First-principles data

Task: estimate the detailed balance with unit sticking on RPBE//rev-vdW-DF2 result for AlH2(N(CH3)2) on NiAl(100) terminated by aluminum (remark: the same calculation in rev-vdW-DF2 missed its lab check on binding energies).
Answer: log₁₀ of the desorption rate coefficient in s⁻¹ at 200 °C -2.1, log₁₀ of the desorption rate coefficient in s⁻¹ at 300 °C 1.5 and log₁₀ of the desorption rate coefficient in s⁻¹ at 400 °C 4.0

Q: What does r2SCAN give for a Zn atom (bonded to 4 O; 3.65 Å from the defect) at interstitial H (charge +1; as a hydroxyl; nearest metals Zn at 2.3 Å, In at 2.5 Å, In at 2.5 Å, In at 2.7 Å and In at 2.8 Å) in amorphous ternary oxide containing indium and zinc in a mole ratio of 1 to 3 (remark: such values missed their lab check; a learned potential made the glass)?
A: The ⁶⁷Zn quadrupole coupling constant (C_Q) is -5.9 MHz and the EFG tensor asymmetry is 0.87.

Task: estimate the binary-encounter-Bethe (BEB) theory on G0W0 levels//ωB97X-D3(BJ) result for gaseous MoO2Cl(NH2) (name: amidochlorodioxomolybdenum) (remark: not checked against measurements).
Answer: rate coefficient for ionization by electron impact (Maxwell–Boltzmann distribution, k_BT_e = 2 eV) 1.8e-16 m³/s, rate coefficient for ionization by electron impact (Maxwell–Boltzmann distribution, k_BT_e = 3 eV) 1.9e-15 m³/s, rate coefficient for ionization by electron impact (Maxwell–Boltzmann distribution, k_BT_e = 5 eV) 1.4e-14 m³/s and rate coefficient for ionization by electron impact (Maxwell–Boltzmann distribution, k_BT_e = 10 eV) 8.3e-14 m³/s

Q: What does harmonic transition-state theory on RPBE//rev-vdW-DF2 give for MoBr4* → MoBr3* + Br* on Mo(110) already carrying 10.7 × 10¹⁴ CO/cm² (1.12 nm² cell) (remark: it may split as it lands; a ligand has nearly left the adsorbed molecule; may be too fast, as any rise to the separated fragments isn't counted; the reactant is unbound in this method, so this means little)?
A: The log10(k_1/s⁻¹), forward step, T = 200 °C is 8.5, the log10(k_1/s⁻¹), forward step, T = 300 °C is 9.2 and the log10(k_1/s⁻¹), forward step, T = 400 °C is 9.6.

Task: estimate the rev-vdW-DF2 result for a single Au adatom on monolayer 1T-PtS2 (remark: the same calculation in r2SCAN+rVV10 missed its lab check on metal adatoms).
Answer: adsorption energy referenced to the isolated gas-phase atom (negative if bound) -1.296 eV

Task: estimate the r²SCAN ΔSCF result for the Lu–Ta complex (Lu_{Hf}–Ta_{Hf}) in baddeleyite-type hafnium oxide (charge 0, atom: Lu with 7 O at 2.14 to 2.31 Å, part of the defect) (remark: such values missed their lab check, which had only other elements).
Answer: ΔE_B(Lu 4d) relative to Lu_Hf (q = -1) 0.29 eV, initial-state contribution to the Lu 4d core-level shift relative to substitutional Lu on the Hf site in charge state -1 0.30 eV and core-hole screening contribution to the Lu 4d binding-energy shift with respect to substitutional Lu_Hf with charge -1 -0.01 eV

Task: estimate the HSE06 on r²SCAN geometries result for a Ga atom (bonded to 4 O; 3.38 Å from the defect) at an O vacancy (charge 0; the missing O was bonded to 2 Ga and 1 Zn; nearest metals Zn at 1.5 Å, Ga at 1.6 Å, Ga at 1.8 Å, Ga at 3.1 Å and Ga at 3.3 Å) in amorphous ternary oxide containing gallium and zinc in a mole ratio of 2 to 1 (remark: such values missed their lab check; a learned potential made the glass).
Answer: ⁷¹Ga quadrupole coupling constant (C_Q) 13.4 MHz

Q: What does HSE06 give for the Ga–N complex (Ga_{Hf}–N_{O}) in ordered Hf0.5Zr0.5O2 [Pc] (polar orthorhombic phase, Hf and Zr in alternate (001) planes, charge -1, spin 1/2, on the O site with 2 Hf and 1 Zr at a mean 2.11 Å, about C1 symmetry, nucleus: O with 2 Zr at 2.05 to 2.15 Å and 1 Hf at 2.13 Å, 2.86 Å from the atom with the most spin) (remark: this charge is never the stable one)?
A: The atomic p spin population ρ_p (PAW sphere) is 0.017 electrons.

Q: What does HISS give for an O vacancy with added 2 H near the interface of SiO2 on the polar faces of 4H-SiC (model 3) (0.8 Å into the amorphous SiO2 from interface 1, the Si face, (0001), of 4H-SiC against SiO2) (remark: one site in one model; one charge is only metastable; the same calculation in HSE06 missed its lab check)?
A: The ε(0/-1) − E_VBM, 4H-SiC is 3.95 eV.

Task: estimate the r2SCAN result for a Hf substitutional on La (Hf_{La}) in A-type lanthanum oxide (charge +1, on the O site with 4 La at 2.37 to 2.45 Å).
Answer: net Bader charge of one oxygen atom located 1.6 Å from the centre of the defect -1.35 e, average partial charge from Bader analysis of 3 oxygen atoms 2.2 Å away from the defect center -1.37 e, average partial charge from Bader analysis of 3 lanthanum atoms 2.6 Å away from the defect center 2.09 e, average partial charge from Bader analysis of 6 oxygen atoms 3.8 Å away from the defect center -1.41 e, average partial charge from Bader analysis of 2 lanthanum atoms 4.2 Å away from the defect center 2.09 e and average partial charge from Bader analysis of 4 lanthanum atoms 4.3 Å away from the defect center 2.09 e

Task: estimate the RPBE on r²SCAN geometries result for Mn migration by the vacancy mechanism in OsAl [Pm-3m] (on Al's site, paired with a vacancy of Al) (remark: the same calculation in r2SCAN missed its lab check).
Answer: diffusion activation energy at constant vacancy concentration 4.53 eV

Task: estimate the PBEsol result for one cobalt adatom on a 1×1 commensurate titanium overlayer two atomic layers thick on Ta(110) (remark: the same calculation in r2SCAN+rVV10 missed its lab check on metal adatoms; functionals disagree on its spin; the added element's arrangement is assumed).
Answer: adsorption energy referenced to the isolated gas-phase atom (negative if bound) -5.520 eV

Task: estimate the r²SCAN+rVV10 result for the band of the twist of CH2 bonded to C and N (mixed with the rock of CH3 bonded to C; one mode per cell) at the reacting site after the step O-SiMe3* + SiH2(NEt2)2 → O-SiH2(NEt2)* + SiMe3(NEt2) (earlier: SiMe3(NMe2) binds at O-H and loses NMe2 as HNMe2) on α-cristobalite SiO2(101) with 4.9 single silanols per nm² (1.6 nm² cell) (remark: the product may have lower forms).
Answer: portion of the band attributable to the stated motion 76 %

Q: What does r2SCAN give for the recoil ejection of Si from the surface of Si(100)-(2×1):F with one F per dimer Si atom (kick along the outward normal to the Si atom, which has 4 Si-Si bonds to the surface and lies 2.71 Å below the highest atom, 1.18 nm² cell at 0 K) (remark: this method missed its lab check on differences between elements' cohesive energies)?
A: The energy required to fully detach neutral Si without re-optimisation of any atomic positions is 8.98 eV.

Task: estimate the HSE06//r²SCAN+rVV10 result for the removal of one surface atom as SrF2(g) on hydroxylated tetragonal SrTiO3(001) surface with SrO termination in reconstructed form, carrying OH that bridge two Sr and lattice OH, after 3.3 HF per nm² have adsorbed (1.21 nm² cell) (remark: not checked against measurements; an upper bound).
Answer: minimum removal energy over the sites sampled, any ligands coming from the surface 3.77 eV

Q: What does HSE06 (relaxed in HSE06) + transition-state theory with r²SCAN prefactors give for an O vacancy in amorphous In-W oxide (In:W = 5:1) (mean over sites) (remark: a learned potential made the glass; not checked against measurements)?
A: The log10 of the vacancy jump rate in Hz at 100 °C, lowest-barrier jump, charge state +2 is 4.2, the log10 of the vacancy jump rate in Hz at 250 °C, lowest-barrier jump, charge state +2 is 6.7 and the log10 of the vacancy jump rate in Hz at 400 °C, lowest-barrier jump, charge state +2 is 8.0.

Q: What does optB88-vdW//rev-vdW-DF2 give for the reaction CHC(O)CHCC* → CCCHC(C)O* + H* on Rh(100) (remark: not checked against measurements)?
A: The reaction energy relative to isolated adsorbed species, without coadsorbate interactions is 0.07 eV.

Q: What does HISS give for C on O's site near the interface of amorphous SiO2 on amorphous InGaZnO4 (1.7 Å into the amorphous InGaZnO4 from interface 1) (remark: one site in one model; one charge is only metastable; includes a wider rearrangement of the stack; an unsure charge correction; its depth differs with its charge; the same calculation in HSE06 missed its lab check)?
A: The (+6/+5) charge transition level above the a-InGaZnO4 VBM is 4.84 eV.

Task: estimate the rev-vdW-DF2//r²SCAN+rVV10 result for the reaction O-H* + SiH(NMe2)3 → O-SiH(NMe2)2* + HNMe2 (first ligand exchange) on germanium (100)-(2×1) surface passivated with one OH and one H per dimer, OH groups in a line on one side of the dimer row (1.28 nm² cell) (remark: not checked against measurements).
Answer: E_ads of the unreacted molecule (negative = bound) -0.79 eV, ΔE_rxn from the separated reactants to the separated products -0.89 eV, E_rxn at the most stable site found (separated products vs. separated reactants) -1.07 eV, pre-desorption reaction energy, from separated reactants to adsorbed products -1.01 eV and desorption energy of the gaseous product 0.12 eV

Q: What does rev-vdW-DF2 give for an ordered monolayer of the phosphonic acid C12H24F3O3P (R-PO(OH)2 → RPO3H* + H*, R = 12,12,12-trifluorododecyl, H* on a surface anion) on bare AlN(10-10) (2.59 molecules per nm², 2 per cell) (remark: not checked against measurements; protons moved, so the layer isn't quite the equation's product)?
A: The energy of reaction per attached molecule starting from the unfunctionalised substrate and the gas (negative if downhill) is -7.26 eV and the SAM formation energy per area vs the unfunctionalized surface and gas-phase precursor (favorable when negative) is -18.8 eV/nm².

Task: estimate the r2SCAN result for Si at the Σ11 (332)[1-10] symmetric tilt grain boundary in fcc Al (substituting for Al 0.6 Å from the boundary plane, one solute atom per 1.12 nm²) (remark: this method missed its lab check).
Answer: segregation energy ΔE_seg from a bulk Al substitutional site (negative if bound) -0.32 eV

Task: estimate the optB86b-vdW result for 4L GaS (stacking sequence AbbA CaaC AccA CbbC, from the bottom) (sites lettered from the bottom, anions in capitals) (remark: not checked against measurements).
Answer: VBM energy with the top-side vacuum level set to zero -5.911 eV and E_CBM w.r.t. the vacuum above the top surface -4.114 eV

Task: estimate the r²SCAN+rVV10 result for GeH4 adsorbed on Si0.5Ge0.5(100), with OH on each dimer's Si and H on its Ge, on alternate sides of the row (coverage 0.82 per nm², intact) (remark: one random arrangement of the alloy).
Answer: Bader charge on the adsorbate (net, positive for electron loss) 0.01 e and vacuum level shift ΔE_vac due to adsorption 0.03 eV

Task: estimate the LC-ωPBE-D3(BJ)/SMD//B3LYP-D4 result for the aqueous cleavage of the Ge-Ge bond of Ge(GeH3)3-GeH3 (a cluster model of germanium) by F⁻ with NH4⁺ (3 further explicit waters, etchant at 1 mol/L, its parts already together, direct path with no adduct) (remark: this method missed its lab check).
Answer: ΔG of the reactant complex vs. separated reactants (25 °C) 23.8 kJ/mol, Gibbs free energy of the intermediate (bond cleaved, new group on the central atom) relative to the separated reactants at 25 °C 163.8 kJ/mol, relative Gibbs energy of TS2 (hydrogen transfer, 25 °C, separated reactants as zero) 182.4 kJ/mol and Gibbs energy ΔG of the post-reactive complex relative to the reactants at infinite separation (25 °C) 77.5 kJ/mol

Task: estimate the HSE06 on r²SCAN geometries result for BAs (space group F-43m) doped with S to 1.1×10²¹ cm⁻³ (3.12% substitution of As) (periodic array of neutral dopants, at the undoped r2SCAN lattice, no spin-orbit coupling) (remark: this method missed its lab check).
Answer: theoretical Δ(E_C − E_V) of the pristine host with the same density n of jellium-compensated electrons -0.030 eV, electron effective mass from the plasma frequency (undoped host in jellium, same n) 0.366 mₑ and bare plasma energy of the jellium-doped host at the same electron density 2.07 eV

Q: What does HSE06 give for Be on Ga's site next to interstitial F in wurtzite GaN [P63mc] (charge -1, spin 1/2, about Cs symmetry, nucleus: N with 4 Ga at 1.92 to 1.97 Å, 2.75 Å from the atom with the most spin, mean of 2 alike)?
A: The ¹⁴N isotropic hyperfine coupling constant is 2.82 MHz, the ¹⁴N anisotropic hyperfine constant b (A∥ = a + 2b) is 1.20 MHz, the ¹⁴N quadrupole coupling constant e²qQ/h is -0.67 MHz, the asymmetry parameter of the electric-field-gradient (EFG) tensor is 0.19, the net unpaired spin inside the atomic Voronoi polyhedron is 0.017 electrons and the atomic s spin population ρ_s (PAW sphere) is 0.001 electrons.

Task: estimate the optB86b-vdW on r²SCAN geometries result for Ga migration by the vacancy mechanism in TiC [Fm-3m] (on C's site, paired with a vacancy of C, rich limits set by the pure elements or spontaneous vacancies, ignoring other compounds) (remark: the same calculation in r2SCAN missed its lab check; diffusion in real samples may be far faster).
Answer: Q with thermal equilibrium vacancies (Ti-rich limit) 2.64 eV and Q with thermal equilibrium vacancies (C-rich limit) 3.50 eV

Q: What does LDA give for wurtzite Al0.67Sc0.33N with Mg on 4.17% of the cation sites and Ti on 4.17% of the cation sites (stress-free, one quasi-random Al28Sc16Ti2Mg2N48 cell, uniform polarization reversal through the layered hexagonal structure) (remark: not checked against measurements)?
A: The energy barrier to polarisation reversal, ΔE_b is 23.6 meV per formula unit, the relative energy of the reversed state (initial state = 0, dopants not redistributed) is 7.1 meV per formula unit and the spontaneous polarisation along c, taken as half the switched charge is 102.6 μC cm⁻².

Q: What does r2SCAN give for wurtzite Zn0.67Mg0.33O with 4.17% Ca on the cation sublattice (stress-free, one quasi-random Zn30Mg16Ca2O48 cell, uniform polarization reversal through the layered hexagonal structure) (remark: the same calculation in r2SCAN+rVV10 missed its lab check; real films switch at far lower fields)?
A: The intrinsic switching field from the maximum slope of the energy path, forward is 11.8 MV/cm and the backward intrinsic coercive field (maximum-slope estimate from the switching path) is 11.8 MV/cm.

Task: estimate the r²SCAN molecular dynamics result for the recoil ejection of F from the surface of fluorinated α-Al2O3(0001), with 5.1 terminal F and 5.1 bridging F per nm² (kick along the outward normal to the F atom, which has 3 F-Al bonds to the surface and lies 2.33 Å below the highest atom, 1.37 nm² cell at 0 K, one trajectory after a recoil of 14.99 eV).
Answer: surface-normal KE of F (t = 45.65 fs) 1.95 eV, surface-normal KE of F (t = 58.72 fs) 1.52 eV and surface-normal KE of F (t = 71.16 fs) 1.33 eV

Task: estimate the r²SCAN-D4//ωB97X-D3(BJ) result for the gas-phase protolysis SnClI + HI → SnI2 + HCl.
Answer: H(products) − H(reactants) at 298 K -14.9 kJ/mol

Task: estimate the HSE06 on r²SCAN geometries result for a Ga atom (bonded to 5 O at 1.91 to 2.00 Å) in amorphous ternary oxide containing indium and gallium in a mole ratio of 1 to 5 (defect-free, quenched sample 6) (remark: such values missed their lab check; a learned potential made the glass).
Answer: ⁷¹Ga quadrupole coupling constant (C_Q) 15.1 MHz